Simulation summary

| Formula | Space group | Case | Functional | Remark | Workfunction [eV] |
|---|---|---|---|---|---|
| trigonal PdIrRu (11-20) | P3m1 | thickness t = 8.1 Å | SCAN+rVV10 | - | 4.80 |
| tetragonal PtCo2 (0 0 1) | I4_1/amd | thickness t = 21.9 Å | N12 | - | 4.75 |
| trigonal Al6PdLa2 (10-10) | P-3m1 | thickness t = 21.0 Å | LDA | - | 3.26 |
| TiMnIrSn | F-43m | (110) surface, 6.5 Å film | PBEsol | doubtful | 4.48 |
| rhombohedral Sc2MgO (11-20) | R3m | thickness t = 6.4 Å | r2SCAN | - | 3.15 |
| monoclinic Nb2Ta9 (0 0 1) | C2/m | thickness t = 10.9 Å | HSE06 | - | 3.70 |
| hexagonal trinickel carbide (11-20) | P6_322 | thickness t = 9.0 Å | HSE06 | - | 4.63 |
| tetragonal W4VNb5 (1 0 1) | P4/mmm | thickness t = 12.5 Å | vdW-DF3-opt1 | - | 4.06 |